alpha-germanium monotelluride [R3m], As-on-Ge substitution by r2SCAN+rVV10 with HSE06 band edges -> E(+/0) - E_VBM 0.58 eV, E_CBM - E(+/0) 0.14 eV
Ca7FNbO17Si4 [Pc], Al-on-Si substitution, site 2a at 0.03 0.43 0.45 by r2SCAN with HSE06 band edges -> E(0/-) - E_VBM 1.10 eV, E_CBM - E(0/-) 4.49 eV
Mg4TeSe3 [R3m], N on Te's site by r2SCAN+rVV10 with HSE06 band edges (remark: further charges may be stable) -> E(0/-) - E_VBM 0.39 eV, E_CBM - E(0/-) 2.06 eV
yttria, neutral vacancy on the O sublattice, bixbyite, neutral by DFT-HSE06 (remark: this method missed its lab check) -> ΔE_f referenced to half a gas-phase O2 molecule 6.71 eV
Mo6Fe7 [R-3m], (0001) surface, ending in 3 Fe over Mo by DFT-r2SCAN -> E_vac − E_F 4.7 eV
monoclinic zirconium dioxide, C–H complex (C_O–H_i) by DFT-HSE06 -> association energy for (C_O–H_i)^3+ from C_O^2+ + H_i^+ (positive = bound) 1.15 eV, association energy for (C_O–H_i)^+ from C_O^0 + H_i^+ (positive = bound) 1.63 eV, association energy for (C_O–H_i)^- from C_O^2- + H_i^+ (positive = bound) 1.61 eV, association energy for (C_O–H_i)^3- from C_O^2- + H_i^- (positive = bound) -0.28 eV
ZnV3O8 [Iba2], (110) surface, ending in O over O and 2 O, from the bulk band edges by DFT-HSE06 -> IP 7.4 eV
La2Au3Ga4Sn [P-4m2], neutral La vacancy, La-rich by DFT-r2SCAN -> unrelaxed defect formation energy 4.20 eV
Yb-Sn compound YbSn [P4/mmm], (001) face, top layer half a layer of Yb, then Sn by DFT-r2SCAN -> vertical relaxation of surface ytterbium (negative towards the centre of the slab) -0.56 Å
CuAl2AsSe2 [I-4m2], (116) surface, ending in CuAl2AsSe2 over CuAl2AsSe2 by DFT-r2SCAN -> surface formation energy 0.6 J m⁻²
palmierite-type strontium orthophosphate, Y-on-Sr substitution, site 3a at 0 0 0, in the growth that favours it most by r2SCAN with HSE06 band edges -> ΔH_f (E_F = E_VBM + E_g/2) 0.31 eV
silver zinc fluoride Ag2Zn2F7 [Fd-3m], (111) face, top layer 3 F, then AgZn3 and, on the other side, top layer 3 F, then F by DFT-r2SCAN -> average surface energy 0.43 J m⁻², average tensile surface stress (τ_11 + τ_22)/2 1.7 N/m
PdSeTe [P3m1] by r2SCAN+rVV10 -> layer strain upon isolation from the bulk -2.3 %, bulk interlayer spacing 4.98 Å, shortest interlayer contact 3.23 Å
LiMo3O16P3 (010) surface [P-1], top layer 2 O (out of 3 O), then O, O (out of 3 O) and 2 P, from the bulk band edges by DFT-HSE06 -> electron affinity χ 7.1 eV
Mg3ZnO4 [Pm-3m], Li on Mg's site, in the growth that favours it most by r2SCAN with HSE06 band edges -> ΔH_f (E_F = E_VBM + E_g/2) -0.62 eV
beta-gallium(III) oxide, Al–Be complex (Al_Ga–Be_Ga) by PBE0 -> association energy for (Al_Ga–Be_Ga)^+ from Al_Ga^0 + Be_Ga^+ (positive = bound) 0.01 eV, association energy for (Al_Ga–Be_Ga)^0 from Al_Ga^0 + Be_Ga^0 (positive = bound) -0.01 eV, association energy for (Al_Ga–Be_Ga)^- from Al_Ga^0 + Be_Ga^- (positive = bound) -0.02 eV
Ba4LaO5 [I4] by DFT-r2SCAN -> d_NN(La–O) 2.47 Å, d_NN(Ba–O) 2.72 Å
CaAuSb [P63/mmc], (0001) surface, ending in half a plane of Ca over AuSb by DFT-r2SCAN -> E_vac − E_F 1.8 eV
BaCoO7P2 [P-1], neutral vacancy on the O sublattice, site 2i at 0.27 0.63 0.09, O-rich by r2SCAN+U -> change in total magnetic moment 0.0 Bohr magnetons
Al4O8Si [C2/m], Si self-interstitial, in the growth that favours it most by r2SCAN with HSE06 band edges -> ΔH_f (E_F = E_VBM + E_g/2) 3.83 eV
HfNTe [Pmmn] by r2SCAN+rVV10 -> layer strain upon isolation from the bulk 0.0 %, bulk interlayer spacing 10.09 Å, shortest interlayer contact 4.27 Å
magnesium phosphide MgP2 [P4_32_12], As-on-P substitution, site 8b at 0.2 0.72 0.44, in the growth that favours it most by r2SCAN with HSE06 band edges -> ΔH_f (E_F = E_VBM + E_g/2) 0.13 eV
silver bismuth telluride Ag3BiTe3 [R-3], (10-11) face, top layer Te, then Ag by r2SCAN+rVV10 -> theoretical band gap energy at the crystal face 0.99 eV
Hg6Si2O7 [C2/m], Cl on O's site, site 8j at 0.19 0.18 0.26, in equilibrium with the phases into which the crystal would decompose by r2SCAN with HSE06 band edges -> ΔH_f (E_F = E_VBM + E_g/2) 2.37 eV